First-principles data

When tetragonal SiS2 (I-42d) is calculated with GGA-PBEsol, the average lattice thermal conductivity at 300 K is 10.47 W m-1 K-1, the κL (⊥ c, 300 K) is 9.447 W m-1 K-1, the c-axis κ_lat at 300 K is 12.53 W m-1 K-1 and the average κL at 300 K (isotopically pure) is 10.63 W m-1 K-1.